Computed values

Formula & Case & Functional & Remark & Result \\
\hline
SiOCH, modeled as methylated amorphous SiO$_2$ with 2.8 Si-CH$_3$ and 1.4 OH per nm² & reaction OH* + OctSH → C8H17S* + H2O (OctSH = 1-octanethiol), lateral cell area: 2.90 nm² & r2SCAN+rVV10 & one patch of a glass that a learned potential made; the slab may have a lower form & H-O distance at the transition state (a bond that the reaction forms) 1.13 Å; Si-S distance at the transition state (a bond that the reaction forms) 2.40 Å; S-H distance at the transition state (a bond that the reaction breaks) 1.75 Å; Si-O distance at the transition state (a bond that the reaction breaks) 1.80 Å; lower bound on the transition state's imaginary frequency 642 cm-1; zero-point correction to the transition-state energy (relative to the separated reactants) 0.01 eV \\
clean, unfunctionalized surface of amorphous HfO$_2$ & reaction aniline → NHPh* + H* (by N-H scission), lateral cell area: 1.19 nm² & r2SCAN+rVV10 & one patch of a glass that a learned potential made & H-O distance at the transition state (a bond that the reaction forms) 1.18 Å; N-Hf distance at the transition state (a bond that the reaction forms) 2.25 Å; N-H distance at the transition state (a bond that the reaction breaks) 1.37 Å; lower bound on the transition state's imaginary frequency 894 cm-1; zero-point correction to the transition-state energy (relative to the separated reactants) -0.09 eV \\